DFT results

VNb<sub>3</sub>O<sub>10</sub> in Pm / rVV10 (remark: doubtful: the cell and its end members may not have kept one structure) / mixing enthalpy with respect to P21/m V<sub>2</sub>O<sub>5</sub> and P21/m Nb<sub>2</sub>O<sub>5</sub> 26.47 meV per atom